DFT results

Within r2SCAN, Z-phase CrNbN is found to have a largest atomic moment of 1.33 μB, a magnetisation of 0.00 T, a size of the spin polarisation at Fermi level of 0.00 % and a lead of parallel spins over the best other order of -50 meV per magnetic atom.